Computed values

According to r2SCAN meta-GGA, tetragonal Al5As4Sb (space group I-4m2) has an enthalpy of formation of -0.5 eV atom⁻¹.
According to DFT-LDA, KCdGaTe3 (space group P1) (remark: doubtful: it includes the strain energy of another functional's geometry) has an enthalpy of formation of -0.4 eV atom⁻¹.
At the DFT-LDA level, NbPt3 (space group P63/mmc) (remark: doubtful: it includes the strain energy of another functional's geometry) shows an enthalpy of formation of -0.7 eV atom⁻¹.
According to r2SCAN meta-GGA, Ti4N3 (space group I4/mmm) has an enthalpy of formation of -1.7 eV atom⁻¹.
According to r2SCAN meta-GGA, hexagonal WVN2 (space group P-6) has an enthalpy of formation of -0.8 eV atom⁻¹.
At the DFT-LDA level, tetragonal CaZn4S5 (space group I-4m2) shows an enthalpy of formation of -1.1 eV atom⁻¹.
According to SG4, TiMoC (space group R-3m) has an enthalpy of formation of -0.5 eV atom⁻¹.
According to r2SCAN meta-GGA, orthorhombic CdHg3TeSSe2 (space group Amm2) has an enthalpy of formation of -0.3 eV atom⁻¹.
According to GGA-PBEsol, orthorhombic CdHg2ZnS4 (space group Amm2) has an enthalpy of formation of -0.4 eV atom⁻¹.
According to SCAN+rVV10, tetragonal BeCu2SnTe4 (space group I-4) has an enthalpy of formation of -0.2 eV atom⁻¹.
At the BEEF-vdW level, orthorhombic BaSrO4 (space group Cmmm) shows an enthalpy of formation of -2.0 eV atom⁻¹.
At the r2SCAN+rVV10 level, MgMn2Hg2Te5 (space group Imm2) (remark: not the ground state; doubtful: it includes the strain energy of another functional's geometry) shows an enthalpy of formation of -0.5 eV atom⁻¹.
At the rVV10 level, Hg2Zn3SSe4 (space group R3m) (remark: doubtful: it includes the strain energy of another functional's geometry) shows an enthalpy of formation of -0.4 eV atom⁻¹.
According to DFT-LDA, monoclinic AlGa3O4 (space group C2) (remark: doubtful: it includes the strain energy of another functional's geometry) has an enthalpy of formation of -2.1 eV atom⁻¹.
According to DFT-LDA, orthorhombic LaCd (space group Cmcm) (remark: doubtful: it includes the strain energy of another functional's geometry) has an enthalpy of formation of -0.3 eV atom⁻¹.
At the SCAN level, monoclinic K2Na2PbO4 (space group C2/m) (remark: doubtful: it includes the strain energy of another functional's geometry) shows an enthalpy of formation of -1.4 eV atom⁻¹.